Zn2TiO4 (P4322)
functional: r2SCAN+rVV10
shear modulus: 65 GPa
Young's modulus: 174 GPa

multilayer Ti3C2 MXene
functional: r2SCAN
volume: 12.3 Å³ per atom

Mg4ZnO5 (C2/m), temperature: 300, mass of: Zn, mass: 24.3
functional: Boltzmann equation in r2SCAN, with Zn's mass set to 24.3
mean lattice thermal conductivity at 300 K by the Boltzmann equation in r2SCAN, with one element's mass changed: 29.77 W/(m K)
lattice thermal conductivity in its best direction at 300 K by the Boltzmann equation in r2SCAN, with one element's mass changed: 34.24 W/(m K)
lattice thermal conductivity in its worst direction at 300 K by the Boltzmann equation in r2SCAN, with one element's mass changed: 24.98 W/(m K)
ratio of the best direction's lattice thermal conductivity to the worst's at 300 K by the Boltzmann equation in r2SCAN, with one element's mass changed: 1.37
mean lattice thermal conductivity with one isotope of each element at 300 K by the Boltzmann equation in r2SCAN, with one element's mass changed: 31.40 W/(m K)
mean width of the phonons, as a share of their frequency, at 300 K by the Boltzmann equation in r2SCAN, with one element's mass changed: 1.02 %

TmCo2Ga3 (Cmcm)
functional: r2SCAN
density: 9.00 g/cm³
energy above competing phases: 46 meV/atom
states at Fermi level: 0.48 per eV per atom

Ag3HfTe4 (P-43m)
functional: Boltzmann equation in r2SCAN
remark: without scattering by electrons; metallic, and in good metals electrons carry most of the heat; the lattice part leaves out scattering by electrons, so may be too high
ratio of the best direction's lattice thermal conductivity to the worst's at 300 K by the Boltzmann equation in r2SCAN: 1.00
lattice thermal conductivity in its worst direction at 300 K by the Boltzmann equation in r2SCAN: 1.06 W/(m K)
mean lattice thermal conductivity at 300 K by the Boltzmann equation in r2SCAN: 1.06 W/(m K)

ordered MgSe0.2S0.8 (I4/mmm)
functional: HSE06
volume: 18.1 Å³ per atom

Sc2IrO6 (P321)
functional: r2SCAN
shear modulus: 69 GPa
Young's modulus: 182 GPa

NbSiO4 (Pmmn)
functional: r2SCAN, without spin-orbit coupling, over all directions
electron effective mass: 1.68 electron masses